Computed values

* beta-trisilicon tetranitride, boron-vacancy pair (B_Si–V_N), charge +1, spin 1/2, on the N site with 3 Si at a mean 1.73 Å, about Cs symmetry, nucleus: N with 3 Si at 1.69 to 1.75 Å, 1.69 Å from the atom with the most spin: PBEsol on HSE06 geometries (remark: this charge is never the stable one) a_iso(¹⁴N) 19.5 MHz, nitrogen-14 anisotropic hyperfine parameter (A∥ − a)/2 3.95 MHz, ¹⁴N nuclear quadrupole coupling constant -1.92 MHz, integrated spin magnetization in the atom's Voronoi volume 0.080 electrons
* formation of Zn(CH₂)(CH₃) and H₂O from Zn(CH₃)₂ and OH via gas-phase abstraction: transition-state theory with Eckart tunneling on r²SCAN-D4//ωB97X-D3(BJ) (remark: overstated, as the saddle lies below the reactants) log10 of the high-pressure-limit rate constant (cm³ molecule⁻¹ s⁻¹) at 100 °C -9.2, log10 of the high-pressure-limit rate constant (cm³ molecule⁻¹ s⁻¹) at 200 °C -9.2, log10 of the high-pressure-limit rate constant (cm³ molecule⁻¹ s⁻¹) at 300 °C -9.2, log10 of the high-pressure-limit rate constant (cm³ molecule⁻¹ s⁻¹) at 400 °C -9.3
* InP (F-43m) with Mg replacing 3.12% of the In atoms (6.1×10²⁰ cm⁻³), ordered neutral dopants, r2SCAN+rVV10 lattice parameters of the pristine host, spin-orbit coupling neglected: r²SCAN (remark: not checked against measurements) E_VBM − E_F of the pure host at equal hole concentration with a homogeneous compensating background charge 0.175 eV
* gas-phase electron-impact dissociative ionization NbFCl₃ + e⁻ → Cl⁺ + NbFCl₂ + 2e⁻: ωB97M-V//ωB97X-D3(BJ) (remark: not checked against measurements) thermodynamic energy threshold E_thr at 0 K 16.98 eV